Computed values

La2Pt9Ga (Cmmm) by r2SCAN → hyperbolic bandwidth 0.00 eV, avg. Im ε$_{inter}$ for λ from 800 to 2500 nm 47
LaPtSn$_{2}$ (No. 71) by r2SCAN → CIE L* 76, CIELAB a* -1, colour coordinate b* 2, chroma C* 2
NaN2HO6 (C2/c) by r2SCAN → m$_{e}$* 17.00 m₀
C$_{12}$H$_{15}$ClFN (No. 4) by HSE06 → calculated minimum direct band gap 5.28 eV, calculated band gap including spin-orbit coupling 5.12 eV